Computed values

Task: estimate the rev-vdW-DF2 result for a substitutional aluminum impurity at the tin site (Al_Sn) in MgSnO3 (R3m) ((0001) biaxial strain ε∥ = +2% (ordered-cell indexing), 1 of 7 sublattice sites).
Answer: substitution energy -1.94 eV

Task: estimate the r²SCAN result for a substitutional lead impurity at the gallium site (Pb_Ga) in D019 Ti3Ga (1 out of 6).
Answer: substitution energy 1.11 eV

Task: estimate the MACE-MPA-0 (machine-learned potential) result for Sb substituting for Se in Cd4SeTe3 (Pmm2) (1 in 4).
Answer: substitution energy 1.32 eV

Q: What does MACE-MPA-0 (machine-learned potential) give for a substitutional antimony impurity at the tellurium site (Sb_Te) in ordered CdSe0.75Te0.25 (P4/mmm) (1 out of 4)?
A: The substitution energy is 0.86 eV.

Task: estimate the PET-OMat-S (machine-learned potential) result for a substitutional aluminum impurity at the hafnium site (Al_Hf) (4-fold site) in Hf3N4 (I41/amd) (1 out of 12).
Answer: substitution energy 3.04 eV

Task: estimate the r²SCAN result for Hf substituting for Zr in C15 ZrMo2 (Fd-3m) (1 in 8) (remark: doubtful: it includes the strain energy of another functional's geometry).
Answer: substitution energy -0.10 eV

Task: estimate the PET-OMat-S+D3(BJ) (machine-learned potential) result for Sb substituting for S (site 4 of 7) in W2Mo2S7Se (Cm) (1 in 14).
Answer: substitution energy 2.21 eV

Q: What does PET-OMAD-S (machine-learned potential) give for a substitutional arsenic impurity at the silicon site (As_Si) (site 6 of 7) in ordered Ge0.3Si0.7 (Cm) (1 out of 21)?
A: The substitution energy is 0.45 eV.

Task: estimate the GGA-PBEsol result for a substitutional iridium impurity at the iron site (Ir_Fe) in löllingite (FeAs2) (1 out of 8).
Answer: substitution energy -0.11 eV

Q: What does GGA-PBEsol give for N substituting for B (site 1 of 2) in YSc3B8 (P6/mmm) (1 in 16)?
A: The substitution energy is 0.37 eV.

Task: estimate the RPBE result for P substituting for Se in Mg3S2Se (P-3m1) (1 in 4) (remark: doubtful: it includes the strain energy of another functional's geometry).
Answer: substitution energy 2.10 eV

Task: estimate the PET-MAD-S 1.6 (machine-learned potential) result for tungsten on a lattice site (W_Ta) in bcc Ta (1 out of 32).
Answer: substitution energy -0.16 eV

Q: What does PET-OMAD-S (machine-learned potential) give for a substitutional gold impurity at the zinc site (Au_Zn) in kesterite Cu2ZnSnS4 (1 out of 4)?
A: The substitution energy is 1.85 eV.

Q: What does GGA-PBEsol give for a substitutional niobium impurity at the tantalum site (Nb_Ta) (site 1 of 2) in LuScTa2O8 (P2) (1 out of 4)?
A: The substitution energy is 0.52 eV.

Q: What does r²SCAN give for a substitutional strontium impurity at the calcium site (Sr_Ca) in CaPtSi3 (I4mm) (1 out of 5)?
A: The substitution energy is 0.00 eV.

Q: What does GGA-PBEsol give for a substitutional carbon impurity at the nitrogen site (C_N) (next to 3 In and 3 Sc) in Sc2InN3 (P-3m1) (1 out of 12) (remark: doubtful: it includes the strain energy of another functional's geometry)?
A: The substitution energy is 3.70 eV.